Computed values

crystal; symmetry; functional; remark; alloy formation enthalpy from the Pmm2 parent compounds Pb₂ZrSnO₆ and Pb₂HfSnO₆ [meV per atom]
Pb₄HfZrSn₂O₁₂; Amm2, #38; r²SCAN+rVV10; doubtful: it includes the strain energy of another functional's geometry; 0.076